Simulation summary

CCSD(T)//ωB97X-D3(BJ) predicts that the gas-phase dissociative electron attachment e⁻ + BCl2(NMe2) → BCl(NMe2)⁻ + Cl (remark: not checked against measurements) has a 0 K thermochemical limit for the reaction of 4.51 eV. PBE0-D3(BJ)//ωB97X-D3(BJ) predicts that the gas-phase dissociative ionization e⁻ + Ta(iPr)Cl4 → Ta(iPr)Cl3⁺ (rearranged) + Cl + 2 e⁻ (remark: not checked against measurements) has a 0 K thermochemical limit for the reaction of 10.34 eV. ωB97M-V//ωB97X-D3(BJ) gives Cl atom elimination from MoCl<sub>5</sub>(AsH<sub>3</sub>) upon gas-phase electron capture to leave the MoCl<sub>4</sub>(AsH<sub>3</sub>)⁻ anion (remark: not checked against measurements; far from the other functionals) a 0 K thermochemical limit for the reaction of -1.33 eV. ωB97M-V//ωB97X-D3(BJ) predicts that the gas-phase ion-pair dissociation e⁻ + SiOClBr → SiClBr⁺ + O⁻ + e⁻ (remark: not checked against measurements) has a 0 K thermochemical limit for the reaction of 13.32 eV. PBE0-D3(BJ)//ωB97X-D3(BJ) gives the gas-phase dissociative ionization e⁻ + Zr(NMe2)(OH)2 → Zr(NMe2)(OH) + OH⁺ + 2 e⁻ (remark: not checked against measurements; a ground state's spin is unsure) a 0 K thermochemical limit for the reaction of 18.57 eV. r2SCAN-D4//ωB97X-D3(BJ) predicts that the gas-phase dissociative electron attachment e⁻ + SiCl2(NCMe) → SiCl(NCMe) + Cl⁻ (NCMe: acetonitrile) (remark: not checked against measurements) has a 0 K thermochemical limit for the reaction of 0.28 eV. B2GP-PLYP-D3(BJ)//ωB97X-D3(BJ) predicts that the gas-phase dissociative ionization e⁻ + GeMe3(dmae) → GeMe3⁺ + dmae + 2 e⁻ (dmae: 2-dimethylaminoethoxo) (remark: not checked against measurements) has a 0 K thermochemical limit for the reaction of 10.40 eV. ωB97M-V//ωB97X-D3(BJ) predicts that the gas-phase dissociative electron attachment e⁻ + ZnEt(NMe2) → Zn(NMe2) + C2H5⁻ (remark: not checked against measurements) has a 0 K thermochemical limit for the reaction of 3.23 eV. CCSD(T)//ωB97X-D3(BJ) gives dissociative electron capture by gaseous InCl(OH)<sub>2</sub> to form the InCl(OH)⁻ anion and neutral OH (remark: not checked against measurements) a 0 K thermochemical limit for the reaction of 0.59 eV. B2GP-PLYP-D3(BJ)//ωB97X-D3(BJ) gives the gas-phase dissociative ionization e⁻ + SnH2(OMe)2 → SnH2(OMe)⁺ + OCH3 + 2 e⁻ (remark: not checked against measurements) a 0 K thermochemical limit for the reaction of 10.63 eV. r2SCAN-D4//ωB97X-D3(BJ) predicts that the gas-phase dissociative electron attachment e⁻ + GeCl4(PMe3) → GeCl3(PMe3) + Cl⁻ (remark: not checked against measurements) has a 0 K thermochemical limit for the reaction of -0.45 eV. PBE0-D3(BJ)//ωB97X-D3(BJ) gives O⁻ production by DEA to gas-phase POBr<sub>2</sub> with PBr<sub>2</sub> as the neutral fragment (remark: not checked against measurements) a 0 K thermochemical limit for the reaction of 3.41 eV.